Crystal  Symmetry  Method  Heat of formation [eV atom⁻¹]
double perovskite NaNd2IrO6  -  r2SCAN  -2.46
CaHfN2  R-3m  r2SCAN  -1.82
ZnMn3Fe8O16  R3m  r²SCAN+U  -1.80
BaSrAs6  Cm  r²SCAN+rVV10  -0.76
Ag2CrF8  P-1  r2SCAN  -1.92
cubic CsFeO2  -  r²SCAN+U  -1.76
V3WSe8  Cm  r²SCAN+rVV10  -0.78
cubic perovskite CsYbF3  Pm-3m  r2SCAN  -3.59